DFT results

orthorhombic Nb2 Rh3 (Immm) by r²SCAN => energy of formation -0.46 eV per atom
Tl2Cu2ZrSe4 (C2/m), +0.5% biaxial strain in the (001) plane by GGA-PBEsol => energy relative to the unstrained cell 0.229 meV/atom, mean in-plane stress, positive in tension 0.395 GPa
orthorhombic Cu1 Mg2 O4 Pb1 (Pmm2) by r2SCAN+rVV10 => net moment 0.12 μB per atom
orthorhombic ordered LaAuAl0.5In0.5Ga2 (Pmm2) by r²SCAN => energy of formation -0.72 eV per atom